Calculated properties

Task: estimate the evGW@r2SCAN result for monoclinic WO3 (P21/c, no. 14).
Answer: calculated band gap 3.03 eV
In experiments on it, the band gap is 2.8 eV (monoclinic).

Q: What does CAM-B3LYP give for triclinic C10HgMn2O10 (P-1, no. 2)?
A: The calculated band gap is 6.75 eV.

Q: What does mBEEF give for NaCuPS4 (I-4)?
A: The calculated band gap is 0.47 eV.

Q: What does PBEsol+DMFT give for Fe2Pb (P-3m1)?
A: The calculated band gap is 0.00 eV.

Task: estimate the PBEsol+DMFT result for cubic VFeCoGa (F-43m, no. 216) (under uniaxial strain of -0.8% in the [001] direction).
Answer: calculated band gap 0.00 eV

Task: estimate the HLE16 result for triclinic Ba2Cu2Cd2Te5 (P1, no. 1).
Answer: calculated band gap 1.73 eV

Q: What does DFT (LDA) give for Pb2SO (Pmma)?
A: The calculated band gap is 0.00 eV.

Task: estimate the mBJ result for orthorhombic RbKC2O2 (Cmcm, no. 63) (under uniaxial strain of +3% in the [010] direction).
Answer: calculated band gap 4.57 eV

Q: What does DFT (LDA) give for trigonal HfTi2S4Se2 (P-3m1, no. 164)?
A: The calculated band gap is 0.00 eV.

Task: estimate the DFT-r2SCAN result for orthorhombic TlInF2 (Amm2, no. 38).
Answer: calculated band gap 1.46 eV

Q: What does TPSS give for hexagonal Ti2TaCu6 (P6/mmm, no. 191) (at p = 6 GPa)?
A: The calculated band gap is 0.00 eV.

Task: estimate the DFT-HSE06 result for tetragonal HfRhIn5 (P4/mmm, no. 123) (at p = 2 GPa).
Answer: calculated band gap 0.00 eV

Task: estimate the HSE12s result for monoclinic In2Ga3Sb5 (Cm, no. 8).
Answer: calculated band gap 0.53 eV
Measurements on Ga0.6In0.4Sb (alloy, F-43m) find a band gap of 0.4 eV (polycrystal, 300 K, electrical and optical).

Task: estimate the DFT-HSE06 result for tetragonal BeSnSi2As4 (I-4, no. 82).
Answer: calculated band gap 0.00 eV

Task: estimate the HSE06+D3 result for trigonal Sn2PtS3Se3 (P3m1, no. 156) (+1.6% biaxial strain parallel to (0001), zero out-of-plane strain).
Answer: calculated band gap 0.93 eV

Q: What does revM11 give for orthorhombic Ba3SrO4 (Cmmm, no. 65)?
A: The calculated band gap is 8.61 eV.

Task: estimate the DFT-PBEsol result for orthorhombic Pt3Ni4 (Immm, no. 71) (spin-unpolarized).
Answer: calculated band gap 0.00 eV

Q: What does DD-PBE0 give for monoclinic GeClBr (C2/m, no. 12)?
A: The calculated band gap is 3.79 eV.

Q: What does HSE06+D3(BJ) give for Mo3VS7Te (Pm)?
A: The calculated band gap is 0.00 eV.

Q: What does DFT-r2SCAN give for monoclinic In3AlSb4 (C2/c, no. 15)?
A: The calculated band gap is 0.00 eV.

Q: What does DFT-PBEsol give for orthorhombic Cr3FeCo4 (Fmm2, no. 42)?
A: The calculated band gap is 0.00 eV.

Q: What does DD-PBE0 give for Ca2Nb2O7 (C2/m)?
A: The calculated band gap is 6.83 eV.
In the lab, Ca2Nb2O7 (phase not stated) shows a band gap of 4.3 eV (powder).

Task: estimate the DFT-PBEsol result for monoclinic K2Al2Se3S (Pm, no. 6).
Answer: calculated band gap 2.66 eV

Task: estimate the DFT-HSE06 result for triclinic Al2SbAsS6Se2 (P1, no. 1).
Answer: calculated band gap 2.67 eV

Task: estimate the DFT-r2SCAN result for trigonal Sn3As2Se6 (P-31m, no. 162) (lattice parameters set to Sn3Sb2Se6 values).
Answer: calculated band gap 0.00 eV

Task: estimate the HLE17 result for monoclinic Au4Ag2Cd3 (C2/m, no. 12) (ε_biax = -2.4% in the (010) plane).
Answer: calculated band gap 0.00 eV

Q: What does MS0 give for tetragonal Ba2PdIn7 (P-4m2, no. 115)?
A: The calculated band gap is 0.00 eV.

Q: What does GLLB-SC give for monoclinic PbSbSe2I (C2/m, no. 12) (at p = 3 GPa)?
A: The calculated band gap is 1.49 eV.

Task: estimate the DFT-r2SCAN result for tetragonal Li4OBr2 (I4/mmm, no. 139).
Answer: calculated band gap 5.48 eV

Q: What does DFT-HSE06 give for Sc2SeTe2 (R-3m) (+2.4% biaxial strain in the (0001) plane)?
A: The calculated band gap is 1.00 eV.

Q: What does DFT-PBEsol give for orthorhombic WTi2IrO8 (Cmm2, no. 35) (under uniaxial strain of -1.5% in the [001] direction)?
A: The calculated band gap is 0.00 eV.

Task: estimate the rMS-RPBEl result for orthorhombic CsScSe2 (Immm, no. 71) (at p = 8 GPa).
Answer: calculated band gap 1.56 eV